Q: What does r2SCAN+rVV10 give for a surface Ru atom (bonded to 9 Ru, and to I of the adsorbate; 1.2 Å below the adsorbate-free surface's top heavy atom; one of 2 alike) beside intact adsorbed TiI4 on Ru(0001), with a quarter layer of O in hcp hollows (2×2) (coverage 0.99 per nm²) (remark: partly dissociated, with a bond stretched by over 18%; at best metastable, as a reacted form is lower; a bond of the surface opens)?
A: The minimum Ru–Ru bond length is 2.56 Å, the max. Ru-Ru bond distance is 2.73 Å and the d(Ru–I_ads) is 2.76 Å.